Calculated properties

Q: What does r²SCAN give for LuAu2In2 (I4/mmm, tetragonal)?
A: The direction-averaged Drude plasma frequency is 6.067 eV, the Drude plasma frequency for light polarized in the basal plane is 6.620 eV, the c-axis Drude plasma frequency is 4.772 eV, the ⟨ρλ⟩ (orientational average) is 12.63 10⁻¹⁶ Ω m², the basal-plane ρλ is 10.79 10⁻¹⁶ Ω m² and the ρλ along the c-axis is 19.19 10⁻¹⁶ Ω m².

Q: What does GGA-PBEsol give for HfZr2Cu (P4/mmm) (on the lattice of HfZr2Ag) (remark: doubtful)?
A: The direction-averaged Drude plasma frequency is 3.035 eV, the Drude plasma frequency for light polarized in the basal plane is 3.167 eV, the c-axis Drude plasma frequency is 2.754 eV and the ρλ along the c-axis is 29.26 10⁻¹⁶ Ω m².